Calculated properties

compound, system, theory, result
monoclinic ZrO2, "Os dopant on a Zr site (Os_Zr), spin-1 center in the 0 charge state, symmetry close to C1", PBEsol on HSE06 geometries, net unpaired spin on all oxygen atoms combined 0.54 electrons; net unpaired spin on all osmium atoms combined 1.39 electrons; net unpaired spin on all zirconium atoms combined 0.07 electrons
alpha-quartz SiO2, "complex of a S dopant on an O site and a Sn dopant on a Si site (S_O–Sn_Si), charge state +1, total spin 1/2, approximate point group C1", PBEsol on HSE06 geometries, net unpaired spin on all oxygen atoms combined 0.28 electrons; net unpaired spin on all sulfur atoms combined 0.72 electrons; net unpaired spin on all silicon atoms combined 0.00 electrons; net unpaired spin on all tin atoms combined 0.00 electrons